Computed values

compound  symmetry  case  functional  remark  result
CH3CH2O* → CH3CHO* + H* on Ir(111)  -  -  RPBE//rev-vdW-DF2  not checked against measurements  reaction energy (each species adsorbed separately) -0.20 eV
A-type lanthanum oxide  -  tantalum dopant on a lanthanum site (Ta_La)  r2SCAN with HSE06 band edges  a charge may not be stable; such peaks were too low in GaN  emission peak if radiative (hole capture at charge +1) 2.85 eV
amorphous mixed oxide of indium, gallium and zinc in the atomic proportions 3:1:2  -  O atom (of those within 4 Å) whose 1s level changes most at an O vacancy (charge +2)  r2SCAN ΔSCF  not checked against measurements; a learned potential made the glass; some sites include a lasting rearrangement of the glass  scatter (1σ) of the core-level O 1s binding-energy shift (over 21 sites) 0.41 eV
a free-standing (-111) film of 5 cation layers cut from monoclinic (P21/c) ZrO2  -  with 1 H2O taken up on each face per 44 Å² cell  PBEsol on r2SCAN+rVV10 geometries  not checked against measurements; sensitive to the arrangement of H  magnitude of the difference between its faces' vacuum levels 0.00 eV
displacement of 2 H2O from aqueous [In(H2O)6]³⁺ by one C2H2O2S²⁻ ion to form [In(C2H2O2S)(H2O)4]⁺  -  ligand, in any protonation state: thioglycolate  PBE0-D3(BJ)/SMD//B3LYP-D4 with 12 explicit outer waters  the same calculation in ωB97M-V/SMD missed its lab check; the method's mean absolute error on like measurements is 2.2 log units  log10 of the binding constant at 25 °C 18.1
a free-standing (111) film of 5 cation layers cut from polar orthorhombic (Pca21) Hf0.5Zr0.5O2  -  polar axis c, Hf and Zr in alternate planes, with 6 H2O taken up on each face per 45 Å² cell  r2SCAN+rVV10  not checked against measurements  polar displacement in the film's middle as a share of the bulk's (along the bulk's direction) 76 %; polar displacement of the cations relative to the anions in the film's middle (in-plane magnitude) 0.222 Å; polar displacement of the cations relative to the anions in the film's middle (toward the positive face) 0.062 Å
hydroxyl-terminated α-Al2O3(0001) at a bridging OH coverage of 15.3 nm⁻²  -  Br atom (bonded to Sn; accepting an H bond from O; one of 4 alike) of intact adsorbed SnBr4, surface concentration Γ = 0.73 nm⁻²  r2SCAN on r2SCAN+rVV10 geometries  a bond of the surface opens  Bader charge of Br (ground state) -0.48 e; range of the initial-state Br 3d5/2 shifts over the like atoms (highest less lowest) 0.15 eV
zinc-blende GaP  F-43m  interstitial Ga, charge +2, spin 1/2, about Td symmetry, nucleus: Ga with 4 P at 2.41 Å and 6 Ga at 2.87 Å, part of the defect and with the most spin  DD-PBE0 on HSE06 geometries  -  net spin on the atom (in its Voronoi cell) 0.212 electrons
gaseous Rh(O2CH)2⁻  -  singlet, anion of: bis(formato)rhodium  ωB97X-D3(BJ)  -  zero-point energy 1.269 eV
PtCl(CO)⁻ formation from gaseous PtCl(CO)2 by electron-induced dipolar dissociation with loss of CO⁺  -  -  PBE0-D3(BJ)//ωB97X-D3(BJ)  not checked against measurements  thermochemical threshold energy at 0 K 11.64 eV
clean W(110) vs. a-Si3N4, σ(NH2) = 4.3 nm⁻², σ(NH) = 4.3 nm⁻²  -  initial uptake of MoF6 after the inhibitor aniline (100 Pa; a full layer wherever it stays), gas-phase precursor at a pressure of 10 Pa  transition-state theory on r2SCAN+rVV10 (no better than guessing on published processes)  this method missed its lab check on sticking probabilities; first steps on ideal surfaces, not a film's selectivity; one patch of a glass that a learned potential made; the slab has a lower form; this approach missed its lab check on selectivity; uptake on W(110) may be too high  log10 of the uptake rate on W(110) over that on Si3N4 (250 °C) 0.2; log10 of the uptake rate on W(110) over that on Si3N4 (400 °C) 1.0; log10 of the uptake rate on W(110) over that on Si3N4 (550 °C) 1.7
indium antimonide  -  nickel dopant on an indium site (Ni_In)  DD-RSH-CAM  this charge state isn't settled  distance from the Ni atom to its nearest neighbour, Sb (charge -1) 2.67 Å; displacement of the Ni atom from the lattice site (charge -1) 0.05 Å
SiH2(NHtBu)2 adsorbed on bare InP(110)  -  molecular adsorption, coverage 0.68 nm⁻²  rev-vdW-DF2//r2SCAN+rVV10  the same calculation in r2SCAN+rVV10 missed its lab check  adsorption energy (negative if bound) -1.14 eV
a-InZnO (In:Zn = 1:1)  -  12 O atoms (those within 4 Å of the defect) at an O vacancy (charge 0; the missing O was bonded to 4 In; nearest metals In at 1.7 Å, In at 2.2 Å, In at 2.3 Å, In at 2.6 Å and Zn at 3.1 Å)  r2SCAN  not checked against measurements; a learned potential made the glass; includes a lasting rearrangement of the glass  mean initial-state O 1s binding-energy shift (relative to the same atoms without the defect) -0.12 eV
dissociation of TiClBr2 into TiBr2 and Cl in the gas phase  -  -  B2GP-PLYP-D3(BJ)//ωB97X-D3(BJ)  not checked against measurements  bond dissociation energy at 0 K 4.44 eV
TiAl3  I4/mmm  Ge on Ti's site, rich limits set by the pure elements or spontaneous vacancies, ignoring other compounds  RPBE on r2SCAN geometries  not checked against measurements  solution energy (Ti-rich, Ge from bulk Ge) 2.60 eV; solution energy (Al-rich, Ge from bulk Ge) 1.04 eV
solid Ca(C2H12B2N)2(dme) (C2H12B2N has SMILES [BH3-][N+]([BH3-])(C)C)  -  molecular solid, P-1, 4 f.u. per primitive cell  PBE0-D4//rev-vdW-DF2  the same calculation in rev-vdW-DF2 missed its lab check on differences between like compounds  static sublimation energy (no vibrations) 106.1 kJ/mol; sublimation enthalpy at 298 K (estimated as the static energy minus 2RT) 101.2 kJ/mol; D4 dispersion part of the static sublimation energy 95.0 kJ/mol
ruthenium  P63/mmc  pair of carbon interstitials, 96-atom host supercell  RPBE on rescaled r2SCAN geometries  not checked against measurements; may not be converged with the cell's size; may not be converged with the k-mesh  binding energy (of the most stable configuration found, positive if they attract) 0.043 eV
O vacancy capturing one H in amorphous In-Zn-O (In:Zn = 5:1)  -  site neighbors: 3 × In and 1 × Zn, 3-site mean, Fermi level: CBM, references: ½O2, ½H2  HSE06  a learned potential made the glass; not checked against measurements  formation energy (charge +1) 2.65 eV
nonpolar orthorhombic Pbcn polymorph of HfO2 at an Sc cation fraction of 12.5% and a compensating O-vacancy site fraction of 3.12%  -  fully relaxed Hf28Sc4O62 supercell, one special quasi-random structure  r2SCAN+rVV10  not checked against measurements  shortest edge of the pseudocubic cell 4.940 Å; middle edge of the pseudocubic cell 5.192 Å; longest edge of the pseudocubic cell 5.623 Å
polar orthorhombic (Pca21) ZrO2 with In on 12.5% of the cation sites and Ta on 12.5% of the cation sites  -  zero pressure, single Zr24In4Ta4O64 SQS realization, lowest switching path found with all atoms free to move independently, 32 f.u.  PBEsol  not checked against measurements  switching barrier 36.2 meV per formula unit
clean (110) surface of molybdenum  -  reaction MoO2Cl2 → MoO2Cl* + Cl* at a full inhibitor layer of chlorotrimethylsilane (bound by SiMe3Cl → SiC3H9* + Cl*; 2.0 per nm²), surface cell area 1.54 nm²  rev-vdW-DF2//r2SCAN+rVV10  not checked against measurements; an unconfirmed saddle; the inhibitors move aside, over an unknown barrier  transition-state energy (relative to the separated reactants) -3.52 eV; activation barrier (from the adsorbed state) 0.15 eV
Al at the Σ5 symmetric tilt grain boundary on the (310) plane with [001] tilt axis in fcc Rh  -  1 solute atom per 0.91 nm²  RPBE  the same calculation in r2SCAN missed its lab check  segregation energy from a substitutional site in bulk Rh (negative if bound) (most stable site) -0.16 eV
gaseous SnMeF2  -  name: difluoro(methyl)tin  CCSD(T)//ωB97X-D3(BJ)  not checked against measurements  vertical ionization energy 9.32 eV; adiabatic ionization energy 8.34 eV; vertical electron affinity 2.40 eV; adiabatic electron affinity 2.90 eV; anion vertical detachment energy 3.24 eV